harmonic transition-state theory on rev-vdW-DF2 gives the reaction Rh(C2H5)(CO)2* → Rh(CO)2* + C2H5* on Rh(111) (remark: this method missed its lab check on barriers) a log₁₀ of the forward rate constant k_f (s⁻¹) at 200 °C of 8.3, a log₁₀ of the forward rate constant k_f (s⁻¹) at 300 °C of 9.0, a log₁₀ of the forward rate constant k_f (s⁻¹) at 400 °C of 9.5 and a log10 k_b (s⁻¹ per site, unit coverages) at 300 °C of 9.4.
harmonic transition-state theory on r2SCAN+rVV10//rev-vdW-DF2 predicts that breakdown of CHCH(C)O already adsorbed on molybdenum (111) into CHCHO* and adsorbed C (remark: the same calculation in rev-vdW-DF2 missed its lab check on barriers) has a log₁₀ of the forward rate constant k_f (s⁻¹) at 200 °C of 3.4, a log₁₀ of the forward rate constant k_f (s⁻¹) at 300 °C of 5.1, a log₁₀ of the forward rate constant k_f (s⁻¹) at 400 °C of 6.4 and a log10 k_b (s⁻¹ per site, unit coverages) at 300 °C of 6.0.
harmonic transition-state theory on rev-vdW-DF2 gives the decomposition of SiH3CH3* to SiH2CH3* + H* over silicon-terminated tetragonal MoSi2(112) with preadsorbed fluorine (14.5 atoms/nm²) (1.24 nm² surface supercell) (remark: this method missed its lab check on clean surfaces' barriers; the surface itself rearranges; the layer has a lower arrangement that the search missed; the layer rearranges into a higher form than its reference, and a lower one may exist; may include a further rebuilding of the surface) a log₁₀ of the forward rate constant k_f (s⁻¹) at 200 °C of 2.7, a log₁₀ of the forward rate constant k_f (s⁻¹) at 300 °C of 4.1, a log₁₀ of the forward rate constant k_f (s⁻¹) at 400 °C of 5.2 and a log10 k_b (s⁻¹ per site, unit coverages) at 300 °C of 6.5.
harmonic transition-state theory on RPBE//rev-vdW-DF2 gives the surface reaction cyclo[CH2CH2CH2CHCHCH](ads) → chd(ads) + H(ads) on Cu(111) (chd: 1,3-cyclohexadiene) a log₁₀ of the forward rate constant k_f (s⁻¹) at 200 °C of 4.8, a log₁₀ of the forward rate constant k_f (s⁻¹) at 300 °C of 6.3, a log₁₀ of the forward rate constant k_f (s⁻¹) at 400 °C of 7.4 and a log10 k_b (s⁻¹ per site, unit coverages) at 300 °C of 6.6.
harmonic transition-state theory on optB88-vdW//rev-vdW-DF2 predicts that SiCl2N(CH3)2* → SiClN(CH3)2* + Cl* on the Si-terminated tetragonal WSi2(112) surface (remark: the same calculation in rev-vdW-DF2 missed its lab check on barriers) has a log₁₀ of the forward rate constant k_f (s⁻¹) at 200 °C of 10.2, a log₁₀ of the forward rate constant k_f (s⁻¹) at 300 °C of 10.7, a log₁₀ of the forward rate constant k_f (s⁻¹) at 400 °C of 11.0 and a log10 k_b (s⁻¹ per site, unit coverages) at 300 °C of 9.4.
harmonic transition-state theory on RPBE//rev-vdW-DF2 gives Ir(CH2CHCH2)* dissociation to Ir(CH2CHCH)* + H* at the (211) surface of iridium a log₁₀ of the forward rate constant k_f (s⁻¹) at 200 °C of 7.1, a log₁₀ of the forward rate constant k_f (s⁻¹) at 300 °C of 8.1, a log₁₀ of the forward rate constant k_f (s⁻¹) at 400 °C of 8.8 and a log10 k_b (s⁻¹ per site, unit coverages) at 300 °C of 5.7.
harmonic transition-state theory on optB88-vdW//rev-vdW-DF2 predicts that the decomposition of adsorbed CH3CH to adsorbed CH3 and CH over the Mo/N-terminated (001) surface of β-Mo2N (remark: the same calculation in rev-vdW-DF2 missed its lab check on barriers) has a log₁₀ of the forward rate constant k_f (s⁻¹) at 200 °C of 6.7, a log₁₀ of the forward rate constant k_f (s⁻¹) at 300 °C of 7.8, a log₁₀ of the forward rate constant k_f (s⁻¹) at 400 °C of 8.7 and a log10 k_b (s⁻¹ per site, unit coverages) at 300 °C of 1.9.
harmonic transition-state theory on RPBE//rev-vdW-DF2 predicts that SiCl2OC(CH3)(CHC(CH3)(O))* → SiClOC(CH3)(CHC(CH3)(O))* + Cl* on the Si-terminated PtSi(011) surface (b < a < c) (remark: the barrier may be far too high, as the path may not begin at the reactant's lowest pose) has a log₁₀ of the forward rate constant k_f (s⁻¹) at 200 °C of 7.0, a log₁₀ of the forward rate constant k_f (s⁻¹) at 300 °C of 8.0, a log₁₀ of the forward rate constant k_f (s⁻¹) at 400 °C of 8.7 and a log10 k_b (s⁻¹ per site, unit coverages) at 300 °C of 5.0.